| Formula | Space group | System | Functional | Remark | Result |
|---|---|---|---|---|---|
| Ti2PtAl3 | P6_3/mmc | +3% biaxial strain in the (0001) plane | WC | doubtful | magnetic moment 0.16 Bohr magnetons per atom |
| Cr2Se2ClI | Pmm2 | +2% biaxial strain in the (001) plane | HSE06 | - | magnetic moment 1.00 Bohr magnetons per atom |
| ordered NaIn0.5Al0.5Se2 | I-4 | - | PBEsol | - | electron effective mass 0.22 m_0 |
| ilmenite-type MnGeO3 | - | - | r2SCAN | - | magnetic moment 0.00 Bohr magnetons per atom |